[harmonic transition-state theory on rev-vdW-DF2] reaction Ru(cymene)(chd)* + O* → Ru(cyclo[C(C(CH3)2)CHCHC(CH3)CHCH])(chd)* + OH* on Ru(0001) precovered with 5.0 O per nm², 1.59 nm² cell, chd: 1,3-cyclohexadiene, cymene: p-cymene (remark: this method missed its lab check on clean surfaces' barriers; may be too fast, as any rise to the separated fragments isn't counted): log10 of the forward reaction rate per site in s⁻¹ at unit coverages and 200 °C = -2.8, log10 of the forward reaction rate per site in s⁻¹ at unit coverages and 300 °C = 0.1, log10 of the forward reaction rate per site in s⁻¹ at unit coverages and 400 °C = 2.1
[r2SCAN] low-density non-crystalline InGaZnO4 (mass density 5.53 g/cm³), Ga atom (bonded to 4 O; 3.80 Å from the defect) at interstitial H (charge +1; as a hydroxyl; nearest metals In at 2.7 Å, In at 2.8 Å, In at 3.0 Å, Ga at 3.2 Å and Ga at 3.3 Å) (remark: such values missed their lab check; a learned potential made the glass; includes a lasting rearrangement of the glass): NQCC C_Q for Ga-71 = 14.4 MHz, EFG asymmetry parameter η = 0.12
[rev-vdW-DF2 on r2SCAN+rVV10 geometries] B/1H-WSe2 (one B atom, pristine free-standing monolayer), where it lands (remark: bonds of the sheet break open): total spin magnetic moment = 1 μ_B
[r2SCAN+rVV10 on rescaled r2SCAN geometries] intermetallic Mo3Al (Pm-3n, #223), interstitial P (P_i), under 1 bar of P2, if no compound forms (remark: not checked against measurements): base-10 logarithm of the solid solubility of phosphorus at 100 °C in atoms per matrix atom = -48.9, base-10 logarithm of the solid solubility of phosphorus at 400 °C in atoms per matrix atom = -29.0, base-10 logarithm of the solid solubility of phosphorus at 800 °C in atoms per matrix atom = -19.8
[DD-r2SCAN] monoclinic Ga2O3, Si dopant on a Ga site neighboring a Zn dopant on a Ga site (Si_Ga–Zn_Ga), in its lowest form at each charge (remark: not checked against measurements): relaxation volume of the defect with charge 0 = -2.2 Å³, rate of change of formation energy with (001) in-plane biaxial tensile strain at charge 0 = 23 meV/%, strain derivative of the defect formation energy under uniaxial tension along [100], charge state 0 = 1 meV/%
[PBEsol on r2SCAN geometries] tantalum nitride TaN (P-6m2, #187), Pt dopant on a N site (Pt_N) (remark: not checked against measurements): Pt impurity formation energy, referenced to bulk Pt and N2 = 10.20 eV
[HSE06 on r2SCAN geometries] amorphous In-Ga-Zn oxide (In:Ga:Zn = 5:1:6), O atom (bonded to 2 In, 1 Ga and 1 Zn at 1.82 to 2.19 Å), defect-free, quenched sample 7 (remark: such values missed their lab check; a learned potential made the glass; the sign means little, as η is near 1): nuclear quadrupole coupling constant C_Q of ¹⁷O = -2.23 MHz
[a mean-field microkinetic model on optB88-vdW//rev-vdW-DF2 (worse than guessing on published processes)] thermal Ir ALD on Ir(111) (Ir(hfac)(CO)2/purge/H2O2/purge), doses: 10 Pa for 2 s then 100 Pa for 10 s, with 5 s purges, hfac: hexafluoroacetylacetonate (remark: this model missed its lab check; the model has no sink for the precursor's carbon, so any that stays limits growth; no sign that the precursor is stable; near this end, the outcome rests on a by-product's vapour pressure, which is very unsure): atomic layer deposition window, upper temperature (scanned 50–400 °C) = 400 °C
[LAK on r2SCAN geometries] non-crystalline In–Ga–Zn oxide with [In]:[Ga]:[Zn] = 5:1:3, O atom (bonded to 2 In and 1 Zn; to 2 In and 2 Zn without the defect; 2.89 Å from the defect) at an O vacancy holding two H (charge 0; as two H on metals; the missing O was bonded to 2 In and 2 Zn; nearest metals In at 2.1 Å, Zn at 2.3 Å, In at 2.4 Å, Zn at 2.6 Å and Zn at 3.7 Å) (remark: such values missed their lab check; a learned potential made the glass): nuclear quadrupole coupling constant C_Q of ¹⁷O = 4.36 MHz
[LAK with a full core hole on r2SCAN geometries] amorphous Ga-Zn-O with Ga:Zn = 2:1, O atom (neighbours Ga at 1.79 Å (which has 4 O), Ga at 1.82 Å (4 O), Zn at 2.10 Å (5 O); 3.01 Å from the defect) at an O vacancy (charge +2; the missing O was bonded to 3 Ga; nearest metals Ga at 2.0 Å, Ga at 2.5 Å, Ga at 3.1 Å, Ga at 3.5 Å and Ga at 3.5 Å), 1 eV broadening, energy scale calibrated to ZnO's measured peak (remark: not checked against measurements; a learned potential made the glass): O K-edge absorption cross section at the 1st of 3 peaks = 0.98 Mb, absolute height of the 2nd of 3 peaks in the oxygen K-edge absorption spectrum = 0.85 Mb, σ_abs at the 3rd of 3 O K-edge peaks = 0.34 Mb
[r2SCAN with HSE06 band edges + a hydrogenic model with r2SCAN's band mass] MgZn3Se4 (P-43m), Gd on Mg's site, an ordered alloy (remark: the host's gap may be too narrow; this method missed its lab check; 4f levels left out): (+1/0) thermodynamic transition level above the valence band edge = 2.61 eV, (+1/0) thermodynamic transition level below the conduction band edge = 0.03 eV
[HSE06] monoclinic As2Se3, W dopant on an As site (W_As), on the 4e site with 3 Se neighbours at a mean 2.43 Å: d_NN(W–Se) at q = +2 = 2.30 Å, off-centre displacement of the W atom at charge +2 = 0.84 Å, d_NN(W–Se) at q = +1 = 2.34 Å, off-centre displacement of the W atom at charge +1 = 0.47 Å, d_NN(W–Se) at q = 0 = 2.40 Å, off-centre displacement of the W atom at charge 0 = 0.90 Å
[r2SCAN on HSE06 geometries] monoclinic ZrO2, Mg dopant on a Zr site neighboring a Ti dopant on a Zr site (Mg_Zr–Ti_Zr), charge -1, spin 1/2, about C1 symmetry, nucleus: Zr with 7 O at 2.06 to 2.26 Å, 2.26 Å from the atom with the most spin (remark: this charge is never the stable one; the isotropic part is numerically unsure by about 3 MHz; the isotropic part lacks core polarization; in a test radical the isotropic part was over 25% off the all-electron value): isotropic ⁹¹Zr HFCC = 9.86 MHz
[r2SCAN] Y-doped β-Ga2O3 (C2/m, 1.67% of Ga sites substituted, 6.3×10²⁰ cm⁻³), periodic array of neutral dopants, site beside 6 O, at the undoped r2SCAN lattice, no spin-orbit coupling (remark: not checked against measurements): number of free carriers per dopant atom in the host bands = 0.00
[r2SCAN] non-crystalline In–Ga–Zn oxide with [In]:[Ga]:[Zn] = 2:3:1, Ga atom (bonded to 4 O; 3.96 Å from the defect) at interstitial H (charge -1; as a hydroxyl; nearest metals Ga at 2.4 Å, Ga at 2.5 Å, In at 2.6 Å, Ga at 2.7 Å and In at 2.9 Å) (remark: such values missed their lab check; a learned potential made the glass; it may ionize in a larger cell; metals trap two of the electrons, and in HSE06 such forms are almost never as stable as charge +1): NQCC C_Q for Ga-71 = 13.9 MHz, EFG asymmetry parameter η = 0.31
[r2SCAN] aluminum nitride AlN, B dopant on an Al site neighboring a Si dopant on an Al site (B_Al–Si_Al), charge +1, C1 symmetry, atom: the defect's Si, with 4 N as neighbours: largest principal self-force constant with all other atoms frozen = 36.8 eV/Å², on-site force constant along the intermediate principal axis (all other atoms fixed) = 29.9 eV/Å², lowest eigenvalue of the single-atom Hessian (all other atoms frozen) = 28.9 eV/Å²
[r2SCAN on HSE06 geometries] cubic Y2O3, F dopant on an O site neighboring a Hf dopant on an Y site (F_O–Hf_Y), charge -2, spin 1, on the Y site with 6 O at a mean 2.28 Å, about C1 symmetry, nucleus: Y with 6 O at 2.28 to 2.35 Å, 3.75 Å from the atom with the most spin: Voronoi atomic spin population ρ = 0.167 electrons
[transition-state theory with Eckart tunneling on ωB97M-V//ωB97X-D3(BJ)] Si(CH3)3 + CHF3 abstraction channel of the gas-phase SiH(CH3)3 + CF3 reaction: base-10 logarithm of the high-pressure-limit probability of reaction per collision at 100 °C = -6.0, base-10 logarithm of the high-pressure-limit probability of reaction per collision at 200 °C = -5.7, base-10 logarithm of the high-pressure-limit probability of reaction per collision at 300 °C = -5.4, base-10 logarithm of the high-pressure-limit probability of reaction per collision at 400 °C = -5.2
[HSE06] zinc oxide ZnO, Ag dopant on a Zn site neighboring an O-site vacancy (Ag_Zn–V_O), net spin 1 μB at charge +2 and 0 μB at charge +1 (remark: one vibration describes it poorly; from an extrapolated curve; such barriers missed their lab check, and real ones can be far lower): Marcus barrier for electron capture in charge state +2 = 0.55 eV, Marcus barrier for hole capture in charge state +1 = 0.12 eV
[r2SCAN+rVV10] Si(100)-2×1 fully terminated by H–Si–Si–H dimers, reaction Si-H* + Si(NMe2)4 → Si-Si(NMe2)3* + HNMe2 (ligand exchange on a hydrogen-ended surface), 1.18 nm² cell (remark: the saddle covers only part of the step; so low a frequency is only rough): lower bound on the imaginary frequency of the transition state = 47 cm^-1
[harmonic transition-state theory on RPBE//rev-vdW-DF2] reaction BH3* + F* → BH2* + HF* on Mo(321) precovered with 10.8 F per nm², 1.11 nm² cell: log10 of the backward rate constant in site⁻¹ s⁻¹ at 300 °C and unit coverages = 5.7
[PBEsol on r2SCAN geometries] P at an W site in a-Ta40W35Si25, mean over sites (remark: not checked against measurements; a learned potential made the glass; only 2 sites gave a value): formation energy of the substitutional atom, bulk P and W references = -0.65 eV
[optB88-vdW//rev-vdW-DF2] Al(CH3)2Cl adsorbate on Al/Cu-terminated η2-CuAl(001) slab (axes b < c < a) (remark: the same calculation in rev-vdW-DF2 missed its lab check on binding energies): ΔG_ads (harmonic approximation, 200 °C, 10 Pa) = -0.26 eV, ΔG_ads (harmonic approximation, 300 °C, 10 Pa) = 0.02 eV, ΔG_ads (harmonic approximation, 400 °C, 10 Pa) = 0.30 eV
[LAK on r2SCAN geometries] non-crystalline In–Ga–Zn oxide with [In]:[Ga]:[Zn] = 1:1:4, O vacancy (charge +1) (remark: not checked against measurements; a learned potential made the glass; such forms are almost never the stable ones; some sites may ionize in a larger cell): standard deviation of the full EPR spectrum due to In, Ga and H hyperfine coupling, averaged over 22 sites = 71.1 mT, lowest root-mean-square width of the overall ESR hyperfine envelope from In, Ga and H nuclei among 22 sites = 2.6 mT, SD of the complete ESR hyperfine pattern from In, Ga and H (maximum of 22 sites) = 412.3 mT, 1σ dispersion across 22 sites of the root-mean-square width of the complete electron paramagnetic resonance spectrum from In, Ga and H hyperfine couplings = 94.3 mT
[RPBE ΔSCF on r2SCAN+rVV10 geometries] pristine CoSi2(111) terminated by a complete Si–Co–Si triple layer, Al atom (bonded to C and 2 Cl, and to Co of the surface) of intact adsorbed AlMeCl2, coverage 0.91 per nm² (remark: not checked against measurements; at best metastable, as a reacted form is lower): core-level Al 2p3/2 binding-energy shift (relative to Al bonded to C and 2 Cl in gaseous AlMeCl2, after adding the adsorbate-free surface's work function) = -2.83 eV
[transition-state theory with Eckart tunneling on ωB97M-V//ωB97X-D3(BJ)] vapor-phase ligand metathesis of SiHCl(CH3)2 with Al(CH3)3 giving SiH(CH3)3 and Al(CH3)2Cl (remark: not checked against measurements): base-10 logarithm of the high-pressure-limit probability of reaction per collision at 100 °C = -17.1, base-10 logarithm of the high-pressure-limit probability of reaction per collision at 200 °C = -14.7, base-10 logarithm of the high-pressure-limit probability of reaction per collision at 300 °C = -13.2, base-10 logarithm of the high-pressure-limit probability of reaction per collision at 400 °C = -12.0
[r2SCAN] amorphous In2O3, O atom (bonded to 3 In; 3.51 Å from the defect) at an O vacancy (charge 0; the missing O was bonded to 4 In; nearest metals In at 1.7 Å, In at 2.2 Å, In at 2.3 Å, In at 2.6 Å and In at 3.8 Å) (remark: not checked against measurements; a learned potential made the glass; it may ionize in a larger cell; includes a lasting rearrangement of the glass; with the core hole its sign may differ): O 1s XPS binding energy shift (initial-state approximation) referenced to the mean of all O sites in the defect-free film = -0.14 eV, initial-state chemical shift of the O 1s XPS binding energy from the same atom's defect-free value = -0.04 eV
[r2SCAN+rVV10] (111) surface of germanium with every outermost atom terminated by a single hydrogen atom, etch step (*Ge)SiH(OH)2 + HCl(g) → *GeH + SiHCl(OH)2(g) (HCl breaking the last Si-Ge back bond), 1.25 nm² cell (remark: this method missed its lab check on barriers): E_a (from the adsorbed state) = 1.15 eV, ΔE‡ measured from the separated reactants = 0.81 eV, reverse activation energy relative to the adsorbed products = 1.76 eV
[HSE06] O vacancy with 2 La in place of 2 Hf beside it near the interface of orthorhombic HfO2(100) on amorphous SiO2, 0.3 Å into the orthorhombic HfO2 from interface 1 (remark: one site in one model): net spin polarization N↑ − N↓ in charge state -1 = 1 μ_B, largest local magnetic moment by Hirshfeld analysis, on Si, charge state -1 = 0.56 μ_B
[PBE0-D3(BJ)//ωB97X-D3(BJ)] gas-phase dissociative ionization e⁻ + NbCl5(NMe3) → NbCl5 + NMe3⁺ + 2 e⁻ (remark: not checked against measurements): 0 K thermochemical limit for the reaction = 8.45 eV
[transition-state theory on ωB97M-V//r2SCAN+rVV10] silanol-terminated SiO2(101) in the α-cristobalite structure, α_OH = 4.9 OH/nm² (single silanols only), reaction Co(CO)3(NO) → Co(CO)2(NO)* + CO (neutral ligand's displacement), 1.63 nm² cell (remark: not checked against measurements; its electronic state is in doubt): base-10 logarithm of the per-site rate (s⁻¹, per free site) of barrier crossing from the gas at 1 Torr and 100 °C = -6.0, base-10 logarithm of the per-site rate (s⁻¹, per free site) of barrier crossing from the gas at 1 Torr and 200 °C = -4.4, base-10 logarithm of the per-site rate (s⁻¹, per free site) of barrier crossing from the gas at 1 Torr and 300 °C = -3.3, base-10 logarithm of the per-site rate (s⁻¹, per free site) of barrier crossing from the gas at 1 Torr and 400 °C = -2.5, log10 k (s⁻¹) for barrier crossing from the adsorbed state, 100 °C = 0.0, log10 k (s⁻¹) for barrier crossing from the adsorbed state, 200 °C = 2.8
[r2SCAN+rVV10] YF3(010) with an extra YF3 formula unit, reaction Y* + 3 F* + 2 Sn(acac)2(g) → YF(acac)2(g) + 2 SnF(acac)(g) at the added Y atom (originally bonded to 6 F), 1.66 nm² cell (remark: this method missed its lab check on which materials etch): energy change of the overall reaction per etched atom = 1.82 eV